Calculated properties

Formula & System & Method & Remark & Result \\
\hline
hexagonal SiC (4H, P6₃mc) containing 7.6×10²⁰ Ga atoms/cm³ in place of 1.56% of the C atoms & periodic array of neutral dopants, site beside 4 Si (hexagonal), at the undoped r2SCAN lattice, site symmetry 3m, no spin-orbit coupling & HSE06 on r2SCAN geometries & not checked against measurements; another form is close in energy, and other methods may prefer it & computed mean energy of the second-lowest minority-spin impurity band in the gap (above the valence band edge) 1.39 eV; computed bottom of the second-lowest minority-spin impurity band in the gap (above the valence band edge) 1.25 eV; computed top of the second-lowest minority-spin impurity band in the gap (above the valence band edge) 1.76 eV; filling of the second-lowest minority-spin impurity band in the gap 75 %; share on Ga of the second-lowest minority-spin impurity band in the gap 32 %; projection of the second-lowest minority-spin in-gap impurity band onto the atoms adjacent to Ga 27 % \\
3C polytype of SiC (F-43m) with indium substituting for 3.12% of the carbon at a dopant density of 1.5×10²¹ cm⁻³ & periodic array of neutral dopants, at the undoped r2SCAN lattice, no spin-orbit coupling & HSE06 on r2SCAN geometries & not checked against measurements & computed mean energy of the second-lowest minority-spin impurity band in the gap (above the valence band edge) 2.24 eV; computed bottom of the second-lowest minority-spin impurity band in the gap (above the valence band edge) 2.05 eV; computed top of the second-lowest minority-spin impurity band in the gap (above the valence band edge) 2.42 eV; filling of the second-lowest minority-spin impurity band in the gap 50 %; share on In of the second-lowest minority-spin impurity band in the gap 31 %; projection of the second-lowest minority-spin in-gap impurity band onto the atoms adjacent to In 26 % \\
Bi-substituted 4H-SiC (P63mc, 6.25% of C atoms replaced, dopant density 3.0×10²¹ cm⁻³) & periodic array of neutral dopants, site beside 4 Si (hexagonal), at the undoped r2SCAN lattice, site symmetry 3m, no spin-orbit coupling & r²SCAN & not checked against measurements; another form is close in energy, and other methods may prefer it; the valence band edge is ill-defined & computed mean energy of the second-lowest minority-spin impurity band in the gap (above the valence band edge) 1.30 eV; computed bottom of the second-lowest minority-spin impurity band in the gap (above the valence band edge) 0.45 eV; computed top of the second-lowest minority-spin impurity band in the gap (above the valence band edge) 2.39 eV; filling of the second-lowest minority-spin impurity band in the gap 96 %; share on Bi of the second-lowest minority-spin impurity band in the gap 32 %; projection of the second-lowest minority-spin in-gap impurity band onto the atoms adjacent to Bi 24 % \\
hexagonal SiC (4H, P6₃mc) containing 7.6×10²⁰ Al atoms/cm³ in place of 1.56% of the C atoms & periodic array of neutral dopants, site beside 4 Si (hexagonal), at the undoped r2SCAN lattice, site symmetry 3m, no spin-orbit coupling & r²SCAN & not checked against measurements; another form is close in energy, and other methods may prefer it & computed mean energy of the second-lowest minority-spin impurity band in the gap (above the valence band edge) 1.41 eV; computed bottom of the second-lowest minority-spin impurity band in the gap (above the valence band edge) 1.15 eV; computed top of the second-lowest minority-spin impurity band in the gap (above the valence band edge) 1.62 eV; filling of the second-lowest minority-spin impurity band in the gap 50 %; share on Al of the second-lowest minority-spin impurity band in the gap 20 %; projection of the second-lowest minority-spin in-gap impurity band onto the atoms adjacent to Al 31 % \\
4H-SiC (P63mc) with Ga on 6.25% of the C sites (3.0×10²¹ cm⁻³) & periodic array of neutral dopants, site beside 4 Si (hexagonal), at the undoped r2SCAN lattice, site symmetry 3m, no spin-orbit coupling & r²SCAN & not checked against measurements; another form is close in energy, and other methods may prefer it; the valence band edge is ill-defined & computed mean energy of the second-lowest minority-spin impurity band in the gap (above the valence band edge) 0.96 eV; computed bottom of the second-lowest minority-spin impurity band in the gap (above the valence band edge) 0.49 eV; computed top of the second-lowest minority-spin impurity band in the gap (above the valence band edge) 2.47 eV; filling of the second-lowest minority-spin impurity band in the gap 88 %; share on Ga of the second-lowest minority-spin impurity band in the gap 33 %; projection of the second-lowest minority-spin in-gap impurity band onto the atoms adjacent to Ga 27 % \\
4H-SiC (P63mc) with Ga on 2.78% of the C sites (1.3×10²¹ cm⁻³) & periodic array of neutral dopants, site beside 4 Si (hexagonal), at the undoped r2SCAN lattice, site symmetry 3m, no spin-orbit coupling & r²SCAN & not checked against measurements; another form is close in energy, and other methods may prefer it; the valence band edge is ill-defined & computed mean energy of the second-lowest minority-spin impurity band in the gap (above the valence band edge) 0.93 eV; computed bottom of the second-lowest minority-spin impurity band in the gap (above the valence band edge) 0.68 eV; computed top of the second-lowest minority-spin impurity band in the gap (above the valence band edge) 1.64 eV; filling of the second-lowest minority-spin impurity band in the gap 81 %; share on Ga of the second-lowest minority-spin impurity band in the gap 31 %; projection of the second-lowest minority-spin in-gap impurity band onto the atoms adjacent to Ga 26 % \\
3C-SiC (F-43m) with In on 3.7% of the C sites (1.8×10²¹ cm⁻³) & periodic array of neutral dopants, at the undoped r2SCAN lattice, no spin-orbit coupling & HSE06 on r2SCAN geometries & not checked against measurements & computed mean energy of the second-lowest minority-spin impurity band in the gap (above the valence band edge) 2.35 eV; computed bottom of the second-lowest minority-spin impurity band in the gap (above the valence band edge) 1.86 eV; computed top of the second-lowest minority-spin impurity band in the gap (above the valence band edge) 2.66 eV; filling of the second-lowest minority-spin impurity band in the gap 69 %; share on In of the second-lowest minority-spin impurity band in the gap 29 %; projection of the second-lowest minority-spin in-gap impurity band onto the atoms adjacent to In 26 % \\
GaN (hexagonal, P63mc) with 2.78% Si occupancy on the N site (1.2×10²¹ cm⁻³) & periodic array of neutral dopants, at the undoped r2SCAN lattice, no spin-orbit coupling & HSE06 on r2SCAN geometries & not checked against measurements; the valence band edge is ill-defined & computed mean energy of the second-lowest minority-spin impurity band in the gap (above the valence band edge) 1.23 eV; computed bottom of the second-lowest minority-spin impurity band in the gap (above the valence band edge) 1.01 eV; computed top of the second-lowest minority-spin impurity band in the gap (above the valence band edge) 1.90 eV; filling of the second-lowest minority-spin impurity band in the gap 75 %; share on Si of the second-lowest minority-spin impurity band in the gap 25 %; projection of the second-lowest minority-spin in-gap impurity band onto the atoms adjacent to Si 33 % \\
4H-SiC (P63mc) with Al on 6.25% of the C sites (3.0×10²¹ cm⁻³) & periodic array of neutral dopants, site beside 4 Si (hexagonal), at the undoped r2SCAN lattice, site symmetry 3m, no spin-orbit coupling & HSE06 on r2SCAN geometries & not checked against measurements; another form is close in energy, and other methods may prefer it & computed mean energy of the second-lowest minority-spin impurity band in the gap (above the valence band edge) 1.68 eV; computed bottom of the second-lowest minority-spin impurity band in the gap (above the valence band edge) 1.11 eV; computed top of the second-lowest minority-spin impurity band in the gap (above the valence band edge) 3.18 eV; filling of the second-lowest minority-spin impurity band in the gap 89 %; share on Al of the second-lowest minority-spin impurity band in the gap 22 %; projection of the second-lowest minority-spin in-gap impurity band onto the atoms adjacent to Al 33 % \\
hexagonal SiC (4H, P6₃mc) containing 7.6×10²⁰ N atoms/cm³ in place of 1.56% of the Si atoms & periodic array of neutral dopants, site beside 4 C (quasi-cubic), at the undoped r2SCAN lattice, site symmetry m, no spin-orbit coupling & TASK on r2SCAN geometries & not checked against measurements; another form is close in energy, and other methods may prefer it & computed mean energy of the second-lowest minority-spin impurity band in the gap (above the valence band edge) 2.09 eV; computed bottom of the second-lowest minority-spin impurity band in the gap (above the valence band edge) 1.85 eV; computed top of the second-lowest minority-spin impurity band in the gap (above the valence band edge) 2.20 eV; filling of the second-lowest minority-spin impurity band in the gap 0.0 %; share on N of the second-lowest minority-spin impurity band in the gap 28 %; projection of the second-lowest minority-spin in-gap impurity band onto the atoms adjacent to N 32 % \\
hexagonal SiC (4H, P6₃mc) containing 7.6×10²⁰ B atoms/cm³ in place of 1.56% of the C atoms & periodic array of neutral dopants, site beside 4 Si (quasi-cubic), at the undoped r2SCAN lattice, site symmetry 3m, no spin-orbit coupling & HSE06 on r2SCAN geometries & not checked against measurements; another form is close in energy, and other methods may prefer it; its carriers are neither clearly free nor bound; the valence band edge is ill-defined & computed mean energy of the second-lowest minority-spin impurity band in the gap (above the valence band edge) 0.38 eV; computed bottom of the second-lowest minority-spin impurity band in the gap (above the valence band edge) 0.36 eV; computed top of the second-lowest minority-spin impurity band in the gap (above the valence band edge) 0.480 eV; filling of the second-lowest minority-spin impurity band in the gap 24 %; share on B of the second-lowest minority-spin impurity band in the gap 18 %; projection of the second-lowest minority-spin in-gap impurity band onto the atoms adjacent to B 18 % \\
GaN (P63mc) with Ge on 2.78% of the N sites (1.2×10²¹ cm⁻³) & periodic array of neutral dopants, at the undoped r2SCAN lattice, no spin-orbit coupling & HSE06 on r2SCAN geometries & not checked against measurements & computed mean energy of the second-lowest minority-spin impurity band in the gap (above the valence band edge) 1.47 eV; computed bottom of the second-lowest minority-spin impurity band in the gap (above the valence band edge) 1.25 eV; computed top of the second-lowest minority-spin impurity band in the gap (above the valence band edge) 2.14 eV; filling of the second-lowest minority-spin impurity band in the gap 75 %; share on Ge of the second-lowest minority-spin impurity band in the gap 33 %; projection of the second-lowest minority-spin in-gap impurity band onto the atoms adjacent to Ge 29 % \\
Sb-substituted 4H-SiC (P63mc, 6.25% of C atoms replaced, dopant density 3.0×10²¹ cm⁻³) & periodic array of neutral dopants, site beside 4 Si (hexagonal), at the undoped r2SCAN lattice, site symmetry 3m, no spin-orbit coupling & LAK on r2SCAN geometries & not checked against measurements; another form is close in energy, and other methods may prefer it; the valence band edge is ill-defined & computed mean energy of the second-lowest minority-spin impurity band in the gap (above the valence band edge) 1.16 eV; computed bottom of the second-lowest minority-spin impurity band in the gap (above the valence band edge) 0.15 eV; computed top of the second-lowest minority-spin impurity band in the gap (above the valence band edge) 1.96 eV; filling of the second-lowest minority-spin impurity band in the gap 99 %; share on Sb of the second-lowest minority-spin impurity band in the gap 44 %; projection of the second-lowest minority-spin in-gap impurity band onto the atoms adjacent to Sb 20 % \\
In-substituted 4H-SiC (P63mc, 6.25% of C atoms replaced, dopant density 3.0×10²¹ cm⁻³) & periodic array of neutral dopants, site beside 4 Si (hexagonal), at the undoped r2SCAN lattice, site symmetry 3m, no spin-orbit coupling & HSE06 on r2SCAN geometries & not checked against measurements; another form is close in energy, and other methods may prefer it & computed mean energy of the second-lowest minority-spin impurity band in the gap (above the valence band edge) 1.99 eV; computed bottom of the second-lowest minority-spin impurity band in the gap (above the valence band edge) 1.51 eV; computed top of the second-lowest minority-spin impurity band in the gap (above the valence band edge) 2.35 eV; filling of the second-lowest minority-spin impurity band in the gap 100 %; share on In of the second-lowest minority-spin impurity band in the gap 33 %; projection of the second-lowest minority-spin in-gap impurity band onto the atoms adjacent to In 26 % \\